At the RPBE on r2SCAN+rVV10 geometries level, the short-circuited Rh/o-Hf0.5Zr0.5O2/Rh heterostructure (polar Pca2_1 phase, all layers (111)-oriented) (6 cation planes thick, ordered alloy, fcc Rh strained to fit the film, abrupt single-domain model, polarization counted from cubic fluorite, with 1 O removed for each outermost cation at its top interface, polarized toward the top interface) (remark: not checked against measurements; includes any change in the interface's reconstruction) shows an O extraction energy from the stoichiometric interface (μO from O2 at 0 K, no correction applied) of 3.15 eV per O removed.

According to PBEsol with a finer k-mesh on r2SCAN+rVV10 geometries, an MFM capacitor at V = 0 (film: Pca21 ZrO2 (111), both electrodes: Ru (0001)) (6 cation planes thick, hcp Ru strained to fit the film, abrupt single-domain model, polarization counted from cubic fluorite, with 1/2 O removed for each outermost cation at its top interface, polarized toward the top interface) (remark: not checked against measurements; includes any change in the interface's reconstruction) has an O extraction energy from the stoichiometric interface (μO from O2 at 0 K, no correction applied) of 3.46 eV per O removed.